First-principles data

compound, symmetry, method, remark, K0 [GPa]
AgC2N3, Cmcm, MACE-MPA-0+D3(BJ) (machine-learned potential), doubtful: it relaxed to a cell whose proportions differ from the given one's by over 8%, 19
HgZn5S3Se3, No. 156, PET-OMat-S (machine-learned potential), -, 58
YPt2Al3, No. 191, PET-OMAD-S (machine-learned potential), -, 127
WMoRhPt, No. 47, HSE06, -, 321
NbZrTa2N4, No. 25, MACE-MPA-0 (machine-learned potential), -, 324
Zn3NCl2I, No. 6, MACE-MPA-0+D3(BJ) (machine-learned potential), -, 34
Mg3PCl3, Pm-3m, PET-OMAD-S (machine-learned potential), -, 52
Ca5MgS6, No. 12, PBEsol, -, 64
La3Zn3Si2Ge, No. 155, PET-OMAD-S (machine-learned potential), -, 75
BeAg2SnTe2Se2, No. 5, MACE-MPA-0 (machine-learned potential), -, 43
In5GaP2Sb4, Cm, PBEsol, -, 50
HfZrB2, P4/mmm, PBEsol, -, 177
SrPbWO6, No. 149, PBEsol, -, 83
Ti3IrPdIn3, P-6, PET-MAD-S 1.6 (machine-learned potential), -, 120
WC-type ZrSe, P-6m2, PBEsol, -, 131
CaMgRh2N2, Fmmm, PET-MAD-S 1.6 (machine-learned potential), -, 142